β-Si3N4(0001) surface terminated with 6.0 NH2 and 6.0 NH per nm², band of the symmetric N-H stretch of hydrogen-bonded NH2 bonded to two Si (one mode per cell) at the reacting site after the step N-MoF5* + NH3 → N-MoF4(NH2)* + HF (earlier: MoF6 binds at N-H and loses F as HF; one surface proton had also moved), cell area 1.5 nm²
functional: rev-vdW-DF2
remark: such values missed their lab check in r2SCAN+rVV10; the product may have lower forms
harmonic wavenumber: 2915 cm-1

diamond cubic Si (No. 227), substitutional yttrium dopant, μ_tot(q = 0) = 1 μB, μ_tot(q = -1) = 0 μB
functional: DD-r²SCAN + one-dimensional multiphonon theory with HSE06 coupling
remark: from an extrapolated curve; such values missed their lab check badly, and real capture can be far faster
σn(T = 300 K) for direct multiphonon capture of an electron at a defect of charge 0: 2.2e-21 cm²

bare TiN(111), ending in Ti, surface Ti atom (bonded to 3 N; level with the surface's top heavy atom; one of 12 alike)
functional: RPBE ΔSCF on r²SCAN+rVV10 geometries
remark: its lab check passed, but had no case like this
Ti 2p3/2 core-level shift with respect to the substrate line: -0.81 eV

elementary step Ir(PF3)* + * → Ir* + PF3* on Ir(111)
functional: optB88-vdW//rev-vdW-DF2
remark: this method puts whole depositions too far uphill
ΔrE for separately adsorbed species: -0.03 eV

clean (111) surface of platinum, reaction [C2H3O2]* + HfCl4 → Cl* + [C2H3O2]HfCl3* at a full inhibitor layer of acetic acid (bound by AcOH → C2H3O2* + ½ H2; 7.2 per nm²), 1.67 nm² supercell
functional: rev-vdW-DF2//r²SCAN+rVV10
remark: not checked against measurements; an inhibitor lifts off the surface, over an unknown barrier; an unconfirmed saddle; includes a rearrangement of the surface
apparent barrier (transition state vs. separated reactants): -0.42 eV

reaction Cu(cod)* → Cu(cyclo[CH2CH2CHCHCH2CHCHCH])* + H* on Cu(111), cod: 1,5-cyclooctadiene
functional: harmonic transition-state theory on rev-vdW-DF2
remark: this method missed its lab check on barriers; the barrier may be too low, as DFT didn't follow the whole path
log10 of the forward rate coefficient in s⁻¹ at 200 °C: 0.2
log10 of the forward rate coefficient in s⁻¹ at 300 °C: 2.5
log10 of the forward rate coefficient in s⁻¹ at 400 °C: 4.0
log10 of the backward rate constant in site⁻¹ s⁻¹ at 300 °C and unit coverages: 8.7

amorphous In-Zn-O with In:Zn = 1:3, Zn atom (bonded to 4 O at 1.97 to 2.06 Å), quenched structure 3, no defects
functional: r²SCAN with semicore states
remark: such values missed their lab check; a learned potential made the glass; the sign means little, as η is near 1
C_Q (e²qQ/h) of ⁶⁷Zn: 19.3 MHz

surface reaction SiH4_ads → SiH3_ads + H_ads on single-crystal Mo(111)
functional: harmonic transition-state theory on RPBE//rev-vdW-DF2
remark: it probably has a faster way to split; no saddle was found on the path
log10 of the backward rate constant in site⁻¹ s⁻¹ at 300 °C and unit coverages: -0.6
log10 of the reactive uptake coefficient per gas-surface collision at T = 300 °C: 0.0

amorphous InGaZnO4, O atom (bonded to 2 In, 1 Ga and 1 Zn; 3.58 Å from the defect) at an O vacancy (charge 0; the missing O was bonded to 1 In, 1 Ga and 1 Zn; nearest metals In at 1.8 Å, Zn at 1.9 Å, Ga at 2.3 Å, In at 2.9 Å and In at 3.5 Å)
functional: LAK on r²SCAN geometries
remark: such values missed their lab check; a learned potential made the glass
C_Q (e²qQ/h) of ¹⁷O: -2.18 MHz

bixbyite In2O3 (Ia-3), Cu on In's site, S6-symmetric In site, charge +2, no free-carrier scattering, 1e20 defects/cm³, 300 K, relaxation-time approximation
functional: PBEsol (partly with r²SCAN force constants) + T-matrix and Boltzmann transport
remark: the same calculation in r2SCAN missed its lab check on dopants that give free carriers; the defect's scattering is probably a little low; sensitive to a small gap between the defect's levels
cut-off frequency below which phonon modes account for 50% of the lattice heat conduction: 1.4 THz
cutoff phonon mean free path for 50% accumulation of κ_lat: 130 nm

Ruddlesden-Popper Ba2ZrO4, (001) film at -2% biaxial strain, space group I4/mmm
functional: r²SCAN+rVV10
remark: not checked against measurements
E(strained) − E(stress-free): 78.4 meV per formula unit
½(σ11 + σ22) in the film plane (positive when tensile): -5.6 GPa

wurtzite-structure GaN with 16.7% of its cation sites occupied by Y, (0001) growth plane, 0% biaxial strain, disorder represented by a single quasi-random Ga40Y8N48 supercell
functional: LDA
remark: the same calculation in r2SCAN+rVV10 missed its lab check
optical dielectric constant normal to the c-axis: 6.12
electronic dielectric constant along [0001]: 6.23

the reaction CH3NCCH2* → CH2CNCH2* + H* on Si-terminated NiSi2(111)
functional: harmonic transition-state theory on r²SCAN+rVV10//rev-vdW-DF2
remark: the same calculation in rev-vdW-DF2 missed its lab check on barriers
log10 of the forward rate coefficient in s⁻¹ at 200 °C: 1.4
log10 of the forward rate coefficient in s⁻¹ at 300 °C: 3.3
log10 of the forward rate coefficient in s⁻¹ at 400 °C: 4.7
log10 of the backward rate constant in site⁻¹ s⁻¹ at 300 °C and unit coverages: 7.9
log10 of the reactive uptake coefficient per gas-surface collision at T = 300 °C: 0.0

amorphous In-Ga-Zn-O (In:Ga:Zn = 1:2:1), In atom (neighbours O at 2.05, 2.24, 2.26, 2.29 and 2.57 Å; nearest metal Ga at 2.90 Å; 1.96 Å from the defect) with the most spin in its sphere at an O vacancy (charge +1; the missing O was bonded to 3 In; nearest metals In at 2.0 Å, In at 2.2 Å, In at 2.8 Å, Ga at 3.3 Å and Ga at 3.9 Å)
functional: r²SCAN
remark: a learned potential made the glass; this form is never the stable one in HSE06
atomic s spin population ρs in the PAW sphere: 0.092 electrons
p-orbital spin population in the atom's PAW sphere: 0.053 electrons
on-site d spin population (PAW sphere): 0.007 electrons

amorphous Al2O3 with 7.2 OH per nm², MoOF4 adsorbed on a full inhibitor layer of (dimethylamino)trimethylsilane (bound by SiMe3(NMe2) + H* → SiC3H9* + C2H7N; 2.7 per nm²), 1.11 nm² cell
functional: rev-vdW-DF2//r²SCAN+rVV10
remark: not checked against measurements; one patch of a glass that a learned potential made; the slab has a lower form
adsorption energy for molecular (undissociated) adsorption, negative if favourable: -0.44 eV

tetrakis(dimethylamido)hafnium adsorbed on bare W(110), coverage 0.88 per nm², reacted: split into HfC8H23N4 (on W) and H (on W), 1 C-H bond opened
functional: vdW-DF2
remark: the same calculation in r2SCAN+rVV10 missed its lab check; other products may be lower
E_ads for reactive adsorption from the gas phase (negative if exothermic): -2.14 eV